(001)-oriented anatase TiO₂/ZrO₂ superlattice, 5:1 cation-plane layering, unstressed cell, C2 symmetry, ideal anatase cell axes, a ≤ b by PBEsol (remark: not checked against measurements; functionals disagree on whether it's polar; the cell is polar, so this may be a frozen ferroelectric's response) → polarization P from ionic displacements and formal charges 2.2 μC/cm2